| formula | space group | case | method | result |
|---|---|---|---|---|
| SrAuBi | P63/mmc, no. 194 | -1% biaxial strain parallel to (10-10) | GGA-PBE | lowest optical phonon frequency at Γ (imaginary shown as negative) -29.74 1/cm |
| hcp Mg | - | biaxially strained by +3% in the (10-10) plane, cell otherwise fixed | PET-OMAD-S (machine-learned potential) | lowest optical phonon frequency at Γ (imaginary shown as negative) 115.3 1/cm |
| SnSi5 | Imm2, no. 44 | -2% biaxial strain parallel to (001) | PET-OMAD-S (machine-learned potential) | lowest optical phonon frequency at Γ (imaginary shown as negative) 77.27 1/cm |
| PdTe2 | P-3m1, no. 164 | +1.12% [1-100]/[0001] shear strain | PET-OMAD-S (machine-learned potential) | lowest optical phonon frequency at Γ (imaginary shown as negative) 70.30 1/cm |
| Cd2SSe | P4/mmm, no. 123 | +0.8% strain applied along the [001] axis | PBEsol+D3 | lowest optical phonon frequency at Γ (imaginary shown as negative) 44.76 1/cm |
| Ag3SeS2 | P4/mmm, no. 123 | - | MACE-MPA-0 (machine-learned potential) | lowest optical phonon frequency at Γ (imaginary shown as negative) -88.49 1/cm |
| HgZn3S4 | P-4m2, no. 115 | -1.2% biaxial strain parallel to (001) | GGA-PBEsol | lowest optical phonon frequency at Γ (imaginary shown as negative) 30.96 1/cm |
| CsZn2Al2 | I4/mmm, no. 139 | - | GGA-PBEsol | lowest optical phonon frequency at Γ (imaginary shown as negative) 44.09 1/cm |
| SrHF | F-43m, no. 216 | +1.5% biaxial strain parallel to (001) | GGA-PBEsol | lowest optical phonon frequency at Γ (imaginary shown as negative) 211.2 1/cm; average high-frequency dielectric constant 2.814 |
| TiWN2 | R-3m | - | GGA-PBE | lowest optical phonon frequency at Γ (imaginary shown as negative) 119.3 1/cm |
| HfZrF8 | C222, no. 21 | - | PBE+D3(BJ) | lowest optical phonon frequency at Γ (imaginary shown as negative) 100.9 1/cm; average high-frequency dielectric constant 2.648; directionally averaged long-wavelength refractive index 1.627 |
| K2As2SnS6 | P-3 | - | GGA-PBE | lowest optical phonon frequency at Γ (imaginary shown as negative) 54.71 1/cm; average high-frequency dielectric constant 6.163; directionally averaged long-wavelength refractive index 2.483 |
| α-LiH2N | I-4, no. 82 | - | r²SCAN | lowest optical phonon frequency at Γ (imaginary shown as negative) 119.9 1/cm; average high-frequency dielectric constant 2.599; directionally averaged long-wavelength refractive index 1.612; birefringence Δn (n_e − n_o) 0.013 |
| CuPt-ordered InGaP2 | - | biaxially strained by -3.6% in the (10-10) plane, cell otherwise fixed | GGA-PBE | lowest optical phonon frequency at Γ (imaginary shown as negative) 54.39 1/cm |
| Lu2GaInO6 | P-6m2, no. 187 | - | MACE-MPA-0+D3(BJ) (machine-learned potential) | lowest optical phonon frequency at Γ (imaginary shown as negative) -54.10 1/cm |
| In4GaAlSb6 | Cm, no. 8 | - | PET-OMat-S+D3(BJ) (machine-learned potential) | lowest optical phonon frequency at Γ (imaginary shown as negative) 26.15 1/cm |